Pb3SnO [Pm-3m, no. 221] / MACE-MPA-0 (machine-learned potential) / longitudinal speed of sound in a polycrystal: 3.012 km/s / transverse speed of sound in a polycrystal: 1.341 km/s / elastic Debye temperature: 151.9 K
Ba4Al6O12Se [I-43m] / MACE-MPA-0 (machine-learned potential) / longitudinal speed of sound in a polycrystal: 5.742 km/s / transverse speed of sound in a polycrystal: 3.177 km/s / elastic Debye temperature: 391.4 K